Computed values

Calculations on Au substituting for Si at the Σ7 (321)[-111] symmetric tilt grain boundary in diamond-cubic Si (substituting for Si 2.2 Å from the boundary plane, charge 0, one solute atom per 1.66 nm²) with r2SCAN meta-GGA (remark: not checked against measurements) yield a segregation energy from a substitutional site in bulk Si (negative if bound) of -0.82 eV.